DFT results

BaPdAl in Pbcm by DFT-r2SCAN -> interband contribution to ε2 at 0.5 eV 39, interband contribution to ε2 at 0.75 eV 31, interband contribution to ε2 at 1 eV 28, interband contribution to ε2 at 1.25 eV 24, interband contribution to ε2 at 1.5 eV 25, interband contribution to ε2 at 2 eV 18
DyCu4Ag in F-43m by DFT-r2SCAN -> interband contribution to ε2 at 3 eV 9.3, interband contribution to ε2 at 5 eV 5.8
CaGaGe3 in P21/m by DFT-r2SCAN -> interband contribution to ε2 at 3 eV 19, interband contribution to ε2 at 5 eV 8.3
Ti3RhC2 in P63/mmc by DFT-r2SCAN -> interband contribution to ε2 at 3 eV 18, interband contribution to ε2 at 5 eV 11